r2SCAN with spin–orbit coupling gives p-type conduction in HT-clinoenstatite magnesium metasilicate a largest ratio of power factor to scattering time at 300 K of 7.1 ×10¹⁰ W/(m K² s), a largest ratio of power factor to scattering time at 600 K of 10 ×10¹⁰ W/(m K² s) and a largest ratio of power factor to scattering time at 900 K of 11 ×10¹⁰ W/(m K² s).
r²SCAN predicts that iron monoaluminide [P4/mmm, No. 123] (T = 300 K) has a cutoff frequency for 50% of the phonon heat transport of 121 cm-1 and a cutoff frequency for 90% of the phonon heat transport of 305 cm-1.